Computed values

manganese telluride (MnTe2) (P-3m1), gallium at the manganese position, 1/9 substitution / rVV10 / density of states within about 0.4 eV of the Fermi level 0.607 states/eV per atom / spin polarisation near the Fermi level 2.75 % / net spin moment of the cell 23.21 μB / largest spin moment on one atom 3.248 μB
As1 Co1 O6 Sr1 (P312), neutral fluorine interstitial defect, calculated in a cell of 27 atoms / r2SCAN meta-GGA / net spin moment of the cell 3 μB / largest spin moment on one atom 1.213 μB
As3 Bi2 Ga12 In6 Sb13 (P3), dopants far apart / DFT (PBEsol) (remark: doubtful: the reference from which the result counts may be unsound) / interaction energy of the pair (negative for attraction) -0.025 eV
indium gallium arsenide (In3Ga5As8) (Fmm2), tin at the arsenic position (next to 4 Ga), 1/16 substitution / DFT-LDA (remark: doubtful: it includes the strain energy of another functional's geometry) / substitution energy 1.23 eV
Y4Ag2ZnAl intermetallic (R-3m), (10-10) facet, 5.8 Å thin film / HISS / density of states within about 0.2 eV of the Fermi level 0.580 states/eV per atom
Cd4 S4 Te1 Zn1 (I-4m2) / Stillinger-Weber (force field) / lowest optical phonon at the zone centre (negative if imaginary) 50.03 cm⁻¹
Ra2LuSbO6 (Fm-3m), neutral O vacancy, 30-atom cell / r²SCANh / calculated widest gap near the Fermi level 2.676 eV / calculated gap between filled and empty levels 2.676 eV
Cd2 Hg2 S3 Te1 (Pm), gallium at the mercury position (next to 3 S and 1 Te), 1/8 substitution / TPSS / calculated gap between filled and empty levels 0.000 eV